Computed values

MnAlCl6 (No. 5) | r²SCAN+U+rVV10 | distance between the nearest aluminum and chlorine atoms: 2.29 Å | distance between the nearest manganese and chlorine atoms: 2.29 Å
CaZn9Al2 (No. 141) | r²SCAN | shortest Zn–Zn bond length: 2.56 Å | distance between the nearest zinc and aluminum atoms: 2.61 Å | distance between the nearest calcium and zinc atoms: 3.27 Å
Ca2La3Pt2 (No. 12) | r²SCAN | distance between the nearest lanthanum and platinum atoms: 2.95 Å | distance between the nearest calcium and platinum atoms: 3.08 Å
SrRh2Ir (No. 166) | r²SCAN | distance between the nearest rhodium and iridium atoms: 2.54 Å | distance between the nearest strontium and iridium atoms: 3.15 Å | distance between the nearest strontium and rhodium atoms: 3.16 Å
ScIr4Zn8 (No. 139) | r²SCAN | distance between the nearest iridium and zinc atoms: 2.54 Å | distance between the nearest scandium and zinc atoms: 2.76 Å
Hf2ZnGe2 (No. 12) | r²SCAN | distance between the nearest zinc and germanium atoms: 2.46 Å | distance between the nearest hafnium and germanium atoms: 2.74 Å
Cs2K2HgBi2 (No. 166) | r²SCAN+rVV10 | distance between the nearest mercury and bismuth atoms: 2.75 Å | distance between the nearest potassium and bismuth atoms: 3.50 Å | distance between the nearest cesium and mercury atoms: 3.88 Å
TlTiSn2Cl8 (No. 2) | r²SCAN+U+rVV10 | distance between the nearest titanium and chlorine atoms: 2.37 Å | distance between the nearest tin and chlorine atoms: 2.58 Å | distance between the nearest thallium and chlorine atoms: 3.13 Å
SrNiPdP2 (I-4m2) | r²SCAN | shortest P–P bond length: 2.34 Å | distance between the nearest nickel and phosphorus atoms: 2.41 Å | distance between the nearest palladium and phosphorus atoms: 2.41 Å | distance between the nearest strontium and phosphorus atoms: 3.15 Å
YPd3P2 (No. 12) | r²SCAN | distance between the nearest palladium and phosphorus atoms: 2.27 Å | distance between the nearest yttrium and phosphorus atoms: 2.95 Å
Co2MnTi3(PO4)6 (No. 1) | r²SCAN+U | distance between the nearest phosphorus and oxygen atoms: 1.48 Å | distance between the nearest titanium and oxygen atoms: 1.86 Å | distance between the nearest manganese and oxygen atoms: 2.03 Å | distance between the nearest cobalt and oxygen atoms: 2.11 Å
Y3AuGe3 (C2/m) | r²SCAN | distance between the nearest gold and germanium atoms: 2.58 Å | shortest Ge–Ge bond length: 2.58 Å | distance between the nearest yttrium and germanium atoms: 2.96 Å
Y3NiZn (No. 69) | r²SCAN | shortest Zn–Zn bond length: 2.42 Å | distance between the nearest yttrium and nickel atoms: 2.89 Å
RbSiH3 (P21/m) | r²SCAN | distance between the nearest silicon and hydrogen atoms: 1.53 Å | distance between the nearest rubidium and hydrogen atoms: 2.95 Å
GaNb3(PO4)6 (No. 146) | r²SCAN | distance between the nearest phosphorus and oxygen atoms: 1.49 Å | distance between the nearest gallium and oxygen atoms: 1.94 Å | distance between the nearest niobium and oxygen atoms: 1.94 Å
ZrTiCu2Si4 (No. 99) | r²SCAN | distance between the nearest copper and silicon atoms: 2.38 Å | shortest Si–Si bond length: 2.57 Å | distance between the nearest titanium and silicon atoms: 2.65 Å | distance between the nearest zirconium and silicon atoms: 2.74 Å